First-principles data

SCAN predicts that SnSi7C8 (Pm) has a hole effective mass mh* harmonically averaged over directions of 0.649 m0.

r²SCAN predicts that a sheet of HfZrS4 has an ionization energy of 6.76 eV.

AM05 gives ZrWMo2N4 (P2/m, No. 10) (at 3 GPa) a near-Fermi-level density of states (DOS, window half-width ≈ 0.2 eV) of 0.428 states/eV per atom.

PBEsol+D3 gives Mg2CdSnO4 (Pm) (at 4 GPa) (remark: doubtful: the cells may differ in a second way, such as a distortion that only some of them made, so their differences needn't come from the stated change) a calculated direct gap Eg,dir of 1.518 eV.

PBE gives TaNb (P4/nmm, No. 129) (P4/nmm ordered phase, 25% dissimilar pairs) an E_form of 0.00 eV/atom.

LDA predicts that NbPO5 (P4/nmm) (started as P4/nmm) (remark: doubtful: it includes the strain energy of another functional's geometry) has an E_form of -2.82 eV/atom.

optB86b-vdW predicts that SnPtS2Se2 (Pm, No. 6) has a hole effective mass mh* harmonically averaged over directions of 0.366 m0.

r²SCAN predicts that HfNi4Sn (F-43m, No. 216) ((001) in-plane biaxial strain of +1%) has a ρ of 10.96 g/cm^3, an average nearest-neighbor distance ⟨dNN⟩ of 2.544 Å, a minimum first-shell coordination distance d_min of Hf of 2.817 Å, a maximum first-shell Hf–neighbour separation r_max of 2.970 Å and a relative change in the (001) interplanar spacing of -1.066 %.